Computed values

crystal	symmetry	functional	remark	formation energy [eV/atom]	experimental value
YHf$_{2}$TaO$_{8}$	I$\bar{4}$m2, no. 119	HSE06	doubtful: it includes the strain energy of another functional's geometry	-3.2	-
MoPt$_{6}$Zn	P4/mmm, no. 123	r²SCAN	-	-0.4	-
SnSe2	R-3m	RPA@r2SCAN	-	-0.4	SnSe2 (P-3m1): formation enthalpy -124.7 kJ/mol, or -0.4308 eV/atom (298 K)
La$_{3}$Tl$_{3}$S$_{3}$TeSe$_{2}$	Cm, no. 8	TM	-	-1.5	-
Cu2GeSSe2	Cmc21	PBEsol	-	-0.3	-
In$_{3}$Al$_{2}$N$_{2}$P$_{3}$	R3m, no. 160	PET-OMAD-S (machine-learned potential)	-	-0.2	-
Ta$_{3}$WCo$_{2}$	Fmm2, no. 42	r²SCAN	-	-0.1	-
MgGe$_{2}$S$_{2}$Se	I4/mmm, no. 139	HSE06	-	-0.5	-
ordered Mg$_{0.2}$Cd$_{0.2}$Zn$_{0.6}$Te	R3m, no. 160	PBEsol	-	-0.5	-
ordered MgSe$_{0.5}$Te$_{0.5}$	R$\bar{3}$m, no. 166	rMS-RPBEl	-	-1.0	-
Nb$_{2}$IrRh	P4/mmm, no. 123	MS2	-	-0.5	-
In$_{5}$AlN$_{3}$As$_{3}$	P3m1, no. 156	HSE06	-	0.0	-